r2SCAN+rVV10 gives the (100) ordered Cd0.5Zn0.5GeP2 surface (I-4, #82) an ionisation energy of 5.22 eV.
a hydrogen-like model (on r2SCAN's band mass) gives interstitial Co in Sr4Ti3O10 (I4/mmm) (remark: a hydrogen-like estimate) a donor level below the CBM of 0.00 eV.
the study of a defect (r2SCAN, against HSE06's band edges) gives Ta substituting for Mo in Ba3Mo2O9 (R-3c, #167) a defect formation energy for a midgap Fermi level, minimized over the allowed atomic chemical potentials of 0.69 eV.
GW (G0W0@r2SCAN) gives BS2 (P21/c) a calculated E_gap of 4.07 eV.